compound  system  method  remark  smallest distance between an titanium atom and any molybdenum atom [Å]  Bader charge on the titanium solute [e]  GB expansion along the plane normal, referenced to the clean GB [Å]
Ti segregated to the Σ3 (112)[1-10] coherent twin STGB in body-centred cubic Mo  substitutional at Mo site, 1.37 solute atoms/nm²  r2SCAN  the solute's site lies off the boundary plane  2.75  1.21  0.00